We ran r2SCAN+rVV10, without spin-orbit coupling, over all directions on calcium zinc phosphide (CaZn$_2$P$_2$) (space group P$\bar{3}$m1, #164) and found that its electron effective mass is 0.34 mₑ.
We ran r2SCAN+rVV10 on LaHfRh intermetallic (space group P4/nmm, #129) and found that its net spin moment is 0.00 μB per atom.
We ran r2SCAN+rVV10 on promethium selenide (PmSe) (space group P6$_3$/mmc, #194) (remark: 4f moments left out) and found that its net spin moment is 0.00 μB per atom.
When hexagonal perovskite Ba$_5$Nb$_4$O$_{15}$ (gap: own, wavelength: 589, thickness: 500) is calculated with r2SCAN with independent particles and r2SCANh's gap, at long wavelengths, the long-wavelength refractive index (IPA) is 2.14 and the static birefringence Δn (IPA) is 0.100.
We ran harmonic phonons (r2SCAN+U, with PBEsol+U's Born charges) on vanadium monoxide (space group Pmmn, #59) (element: O) and found that its r2SCAN+U frequency of the lowest zone-center optical mode (imaginary reported as negative) is 197 cm-1, its r2SCAN+U wavenumber of the highest optical mode at Γ excluding the non-analytical term is 472 cm-1, its lowest phonon frequency at cell-doubling wave vectors (r2SCAN+U, negative if imaginary) is 137 cm-1, its frequency of the most unstable phonon mode from r²SCAN+U (negative, or 0 if all modes are stable) is 0 cm-1, its highest lattice vibrational frequency from r2SCAN with a Hubbard U correction is 613 cm-1 and its mean phonon wavenumber at the r²SCAN+U level is 347 cm-1.
We ran r²SCAN on barium ruthenium boride (BaRuB) (space group P4/nmm, #129) and found that its formation energy from the elements is -0.31 eV per atom.
We ran Boltzmann equation in PET-OMAD, on a structure that the potential relaxed and DFT didn't on kesterite Ag2ZnGeS4 (space group I-4) (temperature: 300) and found that its average κ$_L$ at room temperature (MLIP, BTE) is 1.22 W m⁻¹ K⁻¹, its lattice thermal conductivity (LTC) along the highest-LTC direction, MLFF-based BTE, 300 K is 1.29 W m⁻¹ K⁻¹, its smallest principal value of the MLIP-based BTE lattice thermal conductivity tensor at room temperature is 1.19 W m⁻¹ K⁻¹, its ratio of κ$_L$ along the most conductive direction to that along the least conductive at room temperature (Boltzmann transport, ML interatomic potential) is 1.08, its direction-averaged LTC in the isotopically pure limit at room temperature (MLP-based phonon BTE) is 1.23 W m⁻¹ K⁻¹ and its mean relative phonon linewidth at room temperature (BTE, machine-learning potential) is 3.12 %.
We ran GGA-PBEsol on the (105) facet of Tc$_2$Al intermetallic (space group I4/mmm, #139) and found that its E$_{vac}$ − E$_F$ is 4.46 eV.
We ran r2SCAN+rVV10 on the (001) facet of palladium telluride (Pd$_2$Te) (space group Pnma, #62) and found that its E$_{vac}$ − E$_F$ is 4.73 eV.
When C$_2$Cl$_4$F$_2$ (space group C2/m, #12) is calculated with BSE on r2SCAN, the C K-edge XLD is 21.20 Mb and the Bethe-Salpeter exciton binding energy E$_b$ of the first C 1s absorption peak is 4.6 eV.
When wurtzite-stannite copper cadmium germanium sulfide (space group Pmn2$_1$, #31) is calculated with r²SCAN, the calculated density is 4.62 g/cm3, the formation energy ΔE$_{cp}$ relative to the most competing phases is -3 meV/atom and the cohesive energy is 3.58 eV per atom. Experimentally, it has a density of 4.6067 g/cm³ (orthorhombic, from X-ray cell).
We ran r2SCAN+D4 on zirconium vanadium silicide (ZrVSi) (space group P4/nmm, #129) and found that its largest plasma energy ħω_p along any direction is 4.09 eV, its ρλ product is 16.9 10⁻¹⁶ Ω m², its product of bulk resistivity and mean free path along the most favourable axis is 13.9 10⁻¹⁶ Ω m² and its resistivity × electron MFP, worst axis is 29.2 10⁻¹⁶ Ω m².
When Ca2VO3 (space group P-3m1) is calculated with HSE, the mean free path above which phonons carry half of the heat at room temperature (Boltzmann transport, HSE06) is 31.4 nm and the 4ph share of the total scattering rate of heat-carrying phonons at room temperature (HSE06 phonon BTE) is 6.8 %.
When LiInGe$_2$Se$_6$ (space group Cc, #9) is calculated with HSEsol, the calculated E$_g$ is 2.28 eV.
We ran r²SCAN on BiSc$_3$(BO$_3$)$_4$ (space group R32, #155) and found that its modulus of rigidity (G) is 56 GPa and its modulus of elasticity in tension is 151 GPa.
When scandium copper silicide (ScCu$_6$Si$_2$) (space group P4/mmm, #123) is calculated with r2SCAN, with independent particles, the 193 nm k value of the film is 1.99 and the Re(ñ) of the film at 193 nm is 1.42.